First-principles data

When a 4-atom Co cluster on α-cristobalite SiO2(101) with 4.9 F per nm² (unreacted with the surface) is calculated with r2SCAN+rVV10 (remark: this method missed its lab check; rests on an intact structure that is metastable against reacting with the surface; the flat form isn't level), the energy of the heaped or upright form less the flat-lying form is -0.27 eV.